Simulation summary

compound, symmetry, case, theory, remark, result
Pmc2₁ MgZnO2 with an Ce-for-Zn substitution level of 3.12% (6.6×10²⁰ cm⁻³), -, "ordered alloy, neutral dopants in a periodic supercell, undoped r2SCAN lattice parameters, without SOC", TASK on r²SCAN geometries, the same calculation in HSE06 missed its lab check, "E_F − E_VBM 4.415 eV; increase in the optical absorption threshold energy 0.641 eV; m*_e,opt 0.505 mₑ; bare plasma frequency ω_p 1.34 eV"
monoclinic ZrO2, P21/c, "C_O-Ti_Zr complex, charge -1, spin 1/2, on the O site with 4 Zr at a mean 2.21 Å, about C1 symmetry, nucleus: O with 3 Zr at 2.12 to 2.21 Å and 1 Ti at 2.32 Å, 2.57 Å from the atom with the most spin", r²SCAN on HSE06 geometries, this charge is never the stable one; in a test radical the isotropic part was over 25% off the all-electron value, isotropic hyperfine interaction with the oxygen-17 nucleus -24.9 MHz; ¹⁷O anisotropic HFCC A_aniso (A∥ = A_iso + 2A_aniso) -9.60 MHz
dangling bond of N3≡Ga• type near the Si3N4 interface with both polar faces of GaN, -, "0.6 Å into the GaN from interface 1, the Ga face, (0001), of GaN against Si3N4, total charge 0, reaction: Ga• + H2 → Ga-H + H", hybrid DFT (HSE06), one path at one site in one model; an end point may not be fully relaxed; not checked against measurements, reaction energy for infinitely separated reactants and products 1.05 eV
c-BN, -, "Cr_B defect, total magnetic moment 2 μB for q = +1 and 3 μB for q = 0", DFT (r2SCAN), "from an extrapolated curve; such barriers missed their lab check, and real ones can be far lower", "classical activation energy for electron capture at charge +1, from the CC diagram 1.70 eV"
a-InZnO (In:Zn = 2:1), -, "O atom (bonded to 2 In and 2 Zn at 1.92 to 2.50 Å), quenched, defect-free, sample ID 5", DFT (r2SCAN), such values missed their lab check; a learned potential made the glass, ¹⁷O C_Q -2.39 MHz; EFG tensor asymmetry 0.54
"hydroxylated α-Al2O3(0001), with 15.3 bridging OH per nm²", -, "reaction O-H* + AlHMe2 → O-AlMe2* + H2 (first ligand exchange), 1.37 nm² cell", HSE06-D3(BJ)//r²SCAN+rVV10, -, calculated energy gap of the unreacted thin slab including surface states 5.65 eV; ε_HOMO of the starting slab relative to the vacuum level -6.32 eV; lowest unoccupied orbital energy of the unreacted slab on the vacuum scale -0.67 eV
Al(CH3CH(CH2)CH3)3 adsorbed on Al-terminated θ-CuAl2(001) precovered with 7.1 Cl per nm², -, supercell area of 1.83 nm², rev-vdW-DF2, the surface itself rearranges; it may split as it lands, adsorption-induced work function shift Δφ 0.17 eV; wavenumber of the stiffest harmonic adsorbate mode 3010 1/cm
ZrSiO4, I41/amd, "vacancy of O, net spin 0 μB at charge 0 and 1 μB at charge -1", HISS, "such barriers missed their lab check, and real ones can be far lower", "classical activation energy for electron capture at charge 0, from the CC diagram 0.00 eV; Marcus electron-capture barrier, q = 0 0.00 eV"